CaMn2Si4O12 (#1) by r2SCAN+U => distance to the next valence band of its spin 0.05 eV